Calculated properties

At the r2SCAN+rVV10 with HSE06 band edges level, I41/amd Mg2NF(001) on Cmcm CaPtO3(010) shows a valence offset (film less substrate) of 0.49 eV and a conduction offset (film less substrate) of 1.07 eV.